{"formula": "zircon (O4SiZr)", "case": "point defect Al_{Zr}, dopant-favourable growth limit, (Δμ_Al, Δμ_Zr) = (-6.64, -9.29) eV with respect to the elements", "xc": "r2SCAN with HSE06 band edges + a polaron self-interaction correction", "remark": "not checked against measurements", "formation energy (charge 0, Fermi level at VBM) [eV]": 3.67}
{"formula": "α-GeSe", "case": "point defect Ta_{Ge}, dopant-favourable growth limit, (Δμ_Ta, Δμ_Ge) = (-1.91, 0) eV with respect to the elements", "xc": "r2SCAN+rVV10 with HSE06 band edges", "remark": "not checked against measurements", "formation energy (charge +3, Fermi level at VBM) [eV]": 1.70, "formation energy (charge +2, Fermi level at VBM) [eV]": 2.09, "formation energy (charge +1, Fermi level at VBM) [eV]": 2.45, "formation energy (charge 0, Fermi level at VBM) [eV]": 3.01, "formation energy (charge -1, Fermi level at VBM) [eV]": 3.97, "formation energy (charge -2, Fermi level at VBM) [eV]": 5.21}
{"formula": "2H-S2W", "sg": "P63/mmc", "case": "point defect Cd_{W}, dopant-favourable growth limit, (Δμ_Cd, Δμ_W) = (-1.57, -2.74) eV with respect to the elements", "xc": "r2SCAN+rVV10 with HSE06 band edges", "remark": "the defect may not keep this charge in a larger cell; an unsure finite-size correction; not checked against measurements", "formation energy (charge -4, Fermi level at VBM) [eV]": 9.95}
{"formula": "cubic C", "sg": "Fd-3m", "case": "point defect Ce_{C}, dopant-favourable growth limit, (Δμ_Ce, Δμ_C) = (-1.17, 0.12) eV with respect to the elements", "xc": "r2SCAN with HSE06 band edges", "remark": "not converged with the cell's size; not checked against measurements", "formation energy (charge +1, Fermi level at VBM) [eV]": 17.25, "formation energy (charge 0, Fermi level at VBM) [eV]": 18.82, "formation energy (charge -1, Fermi level at VBM) [eV]": 23.61, "formation energy (EF = Eg/2) [eV]": 18.82}
{"formula": "α-N4Si3", "sg": "P31c", "case": "point defect Ta_{Si}, substituting at Wyckoff site 6c with 4 N around it at a mean 1.74 Å, best-case growth environment for doping, Ta at -1.67 eV and Si at -1.6 eV versus their elemental reservoirs", "xc": "r2SCAN with HSE06 band edges", "remark": "not checked against measurements", "formation energy (charge +1, Fermi level at VBM) [eV]": -0.73, "formation energy (charge 0, Fermi level at VBM) [eV]": 2.87, "formation energy (charge -1, Fermi level at VBM) [eV]": 7.44, "formation energy (charge -2, Fermi level at VBM) [eV]": 12.90, "formation energy (EF = Eg/2) [eV]": 2.34}
{"formula": "1T-HfS2", "sg": "P-3m1", "case": "point defect C_{i}, μi = μi(pure element) for every species", "xc": "hybrid DFT (HSE06)", "remark": "a lower state may be missing; not checked against measurements", "formation energy (charge -2, Fermi level at VBM) [eV]": 6.22}
{"formula": "orthorhombic O2Zr", "sg": "Pca21", "case": "point defect Al_{i}, at the chemical-potential limit giving the lowest formation energy, Δμ(Al) = -0.5 eV (elemental reference)", "xc": "r2SCAN with HSE06 band edges", "remark": "a lower state may be missing; not checked against measurements", "formation energy (charge +3, Fermi level at VBM) [eV]": -8.46, "formation energy (charge +1, Fermi level at VBM) [eV]": 0.28, "formation energy (charge 0, Fermi level at VBM) [eV]": 4.92, "formation energy (charge -1, Fermi level at VBM) [eV]": 9.62, "formation energy (EF = Eg/2) [eV]": -0.22}
{"formula": "c-In2O3", "case": "point defect Zr_{In}, 24d site, 6 oxygen neighbours, average distance 2.19 Å, growth conditions that minimize the formation energy, with zirconium at -5.1 eV and indium at -0.02 eV relative to the pure elements", "xc": "r2SCAN with HSE06 band edges + a hydrogenic model with r2SCAN's band mass", "remark": "not checked against measurements", "formation energy (charge 0, Fermi level at VBM) [eV]": -0.20}
{"formula": "macedonite (O3PbTi)", "case": "point defect Na_{Pb}, dopant-favourable growth limit, (Δμ_Na, Δμ_Pb) = (-2.38, -1.43) eV with respect to the elements", "xc": "r2SCAN with HSE06 band edges", "remark": "not checked against measurements", "formation energy (charge -1, Fermi level at VBM) [eV]": 1.31, "formation energy (EF = Eg/2) [eV]": -0.21}
{"formula": "monoclinic Al7N8Sc", "sg": "Cm", "case": "point defect C_{N}, ordered alloy, 4b site with 3 Al and 1 Sc nearest neighbors at an average distance of 1.91 Å, under the growth conditions most favorable for the defect, Δμ_C = 0 eV and Δμ_N = -2.67 eV relative to the elemental phases", "xc": "r2SCAN with HSE06 band edges", "remark": "the host itself is unstable; the chemical potentials are unsure; not checked against measurements", "formation energy (charge +2, Fermi level at VBM) [eV]": 0.31, "formation energy (charge +1, Fermi level at VBM) [eV]": 0.95, "formation energy (charge 0, Fermi level at VBM) [eV]": 1.89, "formation energy (charge -1, Fermi level at VBM) [eV]": 4.49, "formation energy (EF = Eg/2) [eV]": 1.82}
{"formula": "α-GeTe", "case": "point defect N_{Te}, dopant-favourable growth limit, (Δμ_N, Δμ_Te) = (-1.03, -0.08) eV with respect to the elements", "xc": "r2SCAN+rVV10 with HSE06 band edges + a hydrogenic model with r2SCAN's band mass", "remark": "not checked against measurements", "formation energy (charge 0, Fermi level at VBM) [eV]": 2.57}
{"formula": "tetragonal BaO3Ti", "sg": "P4mm", "case": "point defect Ni_{Ba}, dopant-favourable growth limit, (Δμ_Ni, Δμ_Ba) = (-1.31, -5.78) eV with respect to the elements", "xc": "r2SCAN with HSE06 band edges", "remark": "the perfect host is probably unstable at 0 K; not converged with the cell's size; not checked against measurements", "formation energy (charge +2, Fermi level at VBM) [eV]": -0.41}
{"formula": "cubic BP", "case": "point defect Ga_{B}, dopant-favourable growth limit, (Δμ_Ga, Δμ_B) = (-0.35, -0.26) eV with respect to the elements", "xc": "r2SCAN with HSE06 band edges", "remark": "not checked against measurements", "formation energy (charge 0, Fermi level at VBM) [eV]": 2.12, "formation energy (EF = Eg/2) [eV]": 2.12}
{"formula": "rhombohedral GaInO4Zn", "sg": "R3m", "case": "point defect K_{i}, at the chemical-potential limit giving the lowest formation energy, Δμ(K) = -1.24 eV (elemental reference)", "xc": "r2SCAN with HSE06 band edges", "remark": "a lower state may be missing; not checked against measurements", "formation energy (charge +1, Fermi level at VBM) [eV]": 1.52, "formation energy (EF = Eg/2) [eV]": 3.04}
{"formula": "YAG (Al5O12Y3)", "sg": "Ia-3d", "case": "point defect C_{i}, μi = μi(pure element) for every species", "xc": "hybrid DFT (HSE06)", "remark": "a lower state may be missing; not checked against measurements", "formation energy (charge -1, Fermi level at VBM) [eV]": 11.54, "formation energy (charge -2, Fermi level at VBM) [eV]": 16.32}
{"formula": "hexagonal La2O3", "sg": "P-3m1", "case": "point defect F_{O}, at the 1a Wyckoff position, nearest neighbours 6 La + 6 O, d_avg = 2.94 Å, Δμi = 0 for all exchanged species, referenced to the pure elements", "xc": "hybrid DFT (HSE06)", "remark": "not checked against measurements", "formation energy (charge 0, Fermi level at VBM) [eV]": 0.60}
{"formula": "cubic O3Sc2", "case": "point defect Cl_{i}, at the chemical-potential limit giving the lowest formation energy, Δμ(Cl) = -1.2 eV (elemental reference)", "xc": "r2SCAN with HSE06 band edges", "remark": "a lower state may be missing; an unsure finite-size correction; not checked against measurements", "formation energy (charge +3, Fermi level at VBM) [eV]": 1.89}
{"formula": "zinc-blende InP", "case": "point defect Co_{i}, at the chemical-potential limit giving the lowest formation energy, Δμ(Co) = -0.38 eV (elemental reference)", "xc": "r2SCAN+rVV10 with HSE06 band edges", "remark": "a lower state may be missing; the defect may not keep this charge in a larger cell; not checked against measurements", "formation energy (charge +3, Fermi level at VBM) [eV]": 1.82}
{"formula": "hexagonal GaN", "case": "point defect B_{Ga}, dopant-favourable growth limit, (Δμ_B, Δμ_Ga) = (-1.45, 0) eV with respect to the elements", "xc": "r2SCAN with HSE06 band edges", "remark": "not checked against measurements", "formation energy (charge +2, Fermi level at VBM) [eV]": 3.02, "formation energy (charge 0, Fermi level at VBM) [eV]": 2.04, "formation energy (EF = Eg/2) [eV]": 2.04}
{"formula": "rhombohedral Sb2Te3", "sg": "R-3m", "case": "Ge on Sb's site, in the growth that favours it most, with chemical potentials relative to the elements of 0 eV for Ge and -0.14 eV for Sb", "xc": "r2SCAN+rVV10 with HSE06 band edges + a hydrogenic model with r2SCAN's band mass", "remark": "an unsure finite-size correction; not checked against measurements", "formation energy (charge 0, Fermi level at VBM) [eV]": 0.10}
{"formula": "zinc-blende GeSi", "sg": "F-43m", "case": "Na on Ge's site, in the growth that favours it most, with chemical potentials relative to the elements of -0.42 eV for Na and 0 eV for Ge", "xc": "r2SCAN with HSE06 band edges + a hydrogenic model with r2SCAN's band mass", "remark": "not converged with the cell's size; not checked against measurements", "formation energy (charge 0, Fermi level at VBM) [eV]": 4.97}
{"formula": "tetragonal OSn", "case": "point defect B_{O}, dopant-favourable growth limit, (Δμ_B, Δμ_O) = (-2.13, -2.93) eV with respect to the elements", "xc": "r2SCAN+rVV10 with HSE06 band edges", "remark": "an unsure finite-size correction; not checked against measurements", "formation energy (charge +2, Fermi level at VBM) [eV]": 5.44, "formation energy (EF = Eg/2) [eV]": 5.71}
{"formula": "zinc-blende ZnSe", "sg": "F-43m", "case": "interstitial B, in the growth that favours it most, with chemical potentials relative to the elements of 0 eV for B", "xc": "r2SCAN with HSE06 band edges", "remark": "a lower state may be missing; an unsure finite-size correction; not checked against measurements", "formation energy (charge +3, Fermi level at VBM) [eV]": 1.21}
{"formula": "molybdenite (MoS2)", "sg": "P63/mmc", "case": "point defect As_{S}, dopant-favourable growth limit, (Δμ_As, Δμ_S) = (-0.19, -1.23) eV with respect to the elements", "xc": "r2SCAN+rVV10 with HSE06 band edges + a hydrogenic model with r2SCAN's band mass", "remark": "not checked against measurements", "formation energy (charge 0, Fermi level at VBM) [eV]": 1.00}
{"formula": "GaAl7N8", "sg": "Cm", "case": "Mg on Al's site, an ordered alloy, on the 2a site with 4 N neighbours at a mean 1.90 Å, in the growth that favours it most, with chemical potentials relative to the elements of -0.85 eV for Mg and -2.23 eV for Al", "xc": "r2SCAN with HSE06 band edges", "remark": "not checked against measurements", "formation energy (charge -1, Fermi level at VBM) [eV]": 3.13, "formation energy (EF = Eg/2) [eV]": 0.52}
{"formula": "zinc-blende TeZn", "case": "point defect O_{Te}, dopant-favourable growth limit, (Δμ_O, Δμ_Te) = (-2.27, 0) eV with respect to the elements", "xc": "r2SCAN+rVV10 with HSE06 band edges", "remark": "an unsure finite-size correction; not checked against measurements", "formation energy (charge -3, Fermi level at VBM) [eV]": 8.22, "formation energy (charge -4, Fermi level at VBM) [eV]": 10.89}
{"formula": "2H-MoTe2", "case": "point defect Si_{Te}, dopant-favourable growth limit, (Δμ_Si, Δμ_Te) = (-0.59, -0.3) eV with respect to the elements", "xc": "r2SCAN+rVV10 with HSE06 band edges", "remark": "a lower state may be missing; the defect may not keep this charge in a larger cell; not checked against measurements", "formation energy (charge -2, Fermi level at VBM) [eV]": 4.39}
{"formula": "alpha-Al2O3", "case": "point defect Ti_{i}, at the chemical-potential limit giving the lowest formation energy, Δμ(Ti) = -0.5 eV (elemental reference)", "xc": "r2SCAN with HSE06 band edges", "remark": "a lower state may be missing; the guest may have taken a host atom's site; an unsure finite-size correction; not checked against measurements", "formation energy (charge +4, Fermi level at VBM) [eV]": -10.82, "formation energy (charge +3, Fermi level at VBM) [eV]": -7.66, "formation energy (EF = Eg/2) [eV]": 4.51}
{"formula": "HfZrO4", "sg": "Cmmm", "case": "interstitial Ta, in the growth that favours it most, with chemical potentials relative to the elements of 0 eV for Ta", "xc": "r2SCAN with HSE06 band edges", "remark": "a lower state may be missing; not checked against measurements", "formation energy (charge -3, Fermi level at VBM) [eV]": 18.80}
{"formula": "rhombohedral O6Pb2TiZr", "sg": "R3m", "case": "point defect As_{i}, at the chemical-potential limit giving the lowest formation energy, Δμ(As) = -0.07 eV (elemental reference)", "xc": "r2SCAN with HSE06 band edges", "remark": "a lower state may be missing; not checked against measurements", "formation energy (charge +4, Fermi level at VBM) [eV]": -4.00, "formation energy (charge +3, Fermi level at VBM) [eV]": -2.54, "formation energy (charge +2, Fermi level at VBM) [eV]": -0.20, "formation energy (charge +1, Fermi level at VBM) [eV]": 2.29, "formation energy (charge 0, Fermi level at VBM) [eV]": 5.30, "formation energy (charge -1, Fermi level at VBM) [eV]": 7.53}
{"formula": "monoclinic Al3N4Y", "sg": "Cm", "case": "point defect Co_{i}, ordered alloy, at the chemical-potential limit that minimizes the defect formation energy, μ_Co = 0 eV referenced to the element", "xc": "r2SCAN with HSE06 band edges", "remark": "a lower state may be missing; an unsure finite-size correction; not checked against measurements", "formation energy (charge +3, Fermi level at VBM) [eV]": -2.28}
{"formula": "zinc-blende AsIn", "sg": "F-43m", "case": "point defect Si_{In}, dopant-favourable growth limit, (Δμ_Si, Δμ_In) = (-0.14, -0.64) eV with respect to the elements", "xc": "r2SCAN+rVV10 with HSE06 band edges + a hydrogenic model with r2SCAN's band mass", "remark": "not checked against measurements", "formation energy (charge 0, Fermi level at VBM) [eV]": 0.29}